At the DFT-PBEsol level, perovskite SrZrO$_{3}$ with 2 Sc substituting for Zr and 1 O vacancy per 8 formula units (lowest arrangement found, stress-free, space group Pm) (remark: not checked against measurements) shows a lowest Γ-point optical phonon frequency (39-atom cell, no LO-TO splitting) of 57 cm^-1 and a highest Γ-point optical phonon frequency (39-atom cell, without LO-TO splitting) of 774 cm^-1.
At the DFT-PBEsol level, rutile TiO2 with 1 Gd for Ti and 1 F for O in 16 formula units (lowest arrangement found, stress-free, space group Cm) (remark: not checked against measurements; the rutile cell can't hold a distortion that may lower it) shows a lowest Γ-point optical phonon frequency (48-atom cell, no LO-TO splitting) of 53 cm^-1 and a highest Γ-point optical phonon frequency (48-atom cell, without LO-TO splitting) of 811 cm^-1.
At the DFT-PBEsol level, a rutile (TiO$_{2}$)_8 cell with Zn occupying 1 of the Ti sites and 1 of the interstitial sites (lowest arrangement found, stress-free, space group P1) (remark: not checked against measurements; functionals give different forms of the rutile cell) shows a lowest Γ-point optical phonon frequency (25-atom cell, no LO-TO splitting) of 48 cm^-1 and a highest Γ-point optical phonon frequency (25-atom cell, without LO-TO splitting) of 822 cm^-1.
According to DFT-PBEsol, Ruddlesden-Popper Sr5Ti4O13 with 2 La for Sr and 2 Al for Ti in 2 formula units (lowest arrangement found, stress-free, space group P-1) (remark: not checked against measurements; its symmetry isn't settled) has a lowest Γ-point optical phonon frequency (44-atom cell, no LO-TO splitting) of 23 cm^-1 and a highest Γ-point optical phonon frequency (44-atom cell, without LO-TO splitting) of 829 cm^-1.
According to DFT-PBEsol, anatase TiO$_{2}$:In,V (1 In and 1 V at Ti sites, 16-formula-unit cell) (lowest arrangement found, stress-free, space group P1) (remark: not checked against measurements) has a lowest Γ-point optical phonon frequency (48-atom cell, no LO-TO splitting) of 34 cm^-1 and a highest Γ-point optical phonon frequency (48-atom cell, without LO-TO splitting) of 926 cm^-1.
At the DFT-PBEsol level, perovskite-type SrZrO$_{3}$ with 2 La and 1 vacancy, both on the Sr sublattice, per 8 formula units (lowest arrangement found, stress-free, space group Pm) (remark: not checked against measurements) shows a lowest Γ-point optical phonon frequency (39-atom cell, no LO-TO splitting) of 63 cm^-1 and a highest Γ-point optical phonon frequency (39-atom cell, without LO-TO splitting) of 783 cm^-1.
According to DFT-PBEsol, a rock-salt MgO supercell with 2 of its 16 Mg atoms replaced by Cd (one quasi-random cell, stress-free, space group Fmmm) (remark: not checked against measurements) has a lowest Γ-point optical phonon frequency (32-atom cell, no LO-TO splitting) of 135 cm^-1 and a highest Γ-point optical phonon frequency (32-atom cell, without LO-TO splitting) of 597 cm^-1.
According to DFT-PBEsol, perovskite CaTiO3 with 6 Nd for Ca and 6 Al for Ti in 8 formula units (one quasi-random cell, stress-free, space group Pm) (remark: not checked against measurements) has a lowest Γ-point optical phonon frequency (40-atom cell, no LO-TO splitting) of 68 cm^-1 and a highest Γ-point optical phonon frequency (40-atom cell, without LO-TO splitting) of 793 cm^-1.